{"formula": "slab model of the monoclinic HfO2 (011) surface (P21/c, free-standing, 8 cation layers)", "case": "biaxial strain ε = -3%, bare surfaces", "xc": "r2SCAN+rVV10", "remark": "not checked against measurements", "cation layer 1–2 spacing (surface layer = 1, avg. of both sides) [Å]": 1.479, "cation layer 2–3 spacing (surface layer = 1, avg. of both sides) [Å]": 2.151, "cation layer 3–4 spacing (surface layer = 1, avg. of both sides) [Å]": 1.614, "cation layer 4–5 spacing (surface layer = 1, avg. of both sides) [Å]": 2.142}
{"formula": "a free-standing (001) film of 5 cation layers cut from tetragonal (P42/nmc) ZrO2", "case": "indexed on a 3.6 × 3.6 × 5.2 Å cell, bare", "xc": "r2SCAN+rVV10", "remark": "not checked against measurements", "cation layer 1–2 spacing (surface layer = 1, avg. of both sides) [Å]": 2.649, "cation layer 2–3 spacing (surface layer = 1, avg. of both sides) [Å]": 2.633}